r²SCAN+D3(BJ)-ATM predicts that W₂S₃Se (No. 160) (R3m order with 5% unlike pairs) has a volume of 19 Å³ per atom.
PBEsol gives MgLa₂TaO₆ (No. 148) (-3% biaxial strain in the (11-20) plane, other dimensions held) a density of states within about 0.2 eV of the Fermi level of 0.378 states/eV per atom, an energy relative to the unstrained cell of 28.51 meV/atom and a mean in-plane stress, positive in tension of -12.79 GPa.